crystal	symmetry	case	method	remark	Si-29 contact hyperfine constant [MHz]	²⁹Si dipolar hyperfine coupling T (A∥ = a_iso + 2T) [MHz]
Si	-	O interstitial defect next to a S substitutional, charge +1, spin 1/2, about C1 symmetry, nucleus: Si with 4 Si at 2.35 to 2.36 Å, 3.64 Å from the atom with the most spin	DD-PBE0 on HSE06 geometries	the isotropic part lacks core polarization	-30.9	-2.49
β-Si3N4	-	Si-site C, charge -1, spin 1/2, about C1 symmetry, nucleus: Si with 4 N at 1.72 to 1.77 Å, 3.0 Å from the atom with the most spin	DD-PBE0 on HSE06 geometries	this charge is never the stable one; the isotropic part lacks core polarization	-75.4	-4.14
4H-SiC	P63mc	Mg on Si's site, 4H polytype, charge -1, spin 1/2, on the quasi-cubic site of Si, about Cs symmetry, nucleus: Si with 4 C at 1.86 to 1.89 Å, 1.86 Å from the atom with the most spin	r²SCAN on HSE06 geometries	the isotropic part lacks core polarization	24.4	0.30
alpha-quartz SiO2	-	H interstitial defect next to Si-site Zr, charge 0, spin 1/2, about C1 symmetry, nucleus: Si with 4 O at 1.61 to 1.67 Å, 3.14 Å from the atom with the most spin	DD-PBE0 on HSE06 geometries	this charge is never the stable one; the isotropic part lacks core polarization	-3.82	-3.76
Si2N2O	Cmc21	Si vacancy next to an O vacancy, charge -3, spin 1/2, about C1 symmetry, nucleus: Si with 3 N at 1.74 to 1.76 Å, with the most spin	DD-PBE0 on HSE06 geometries	the isotropic part lacks core polarization	-1121	-63.1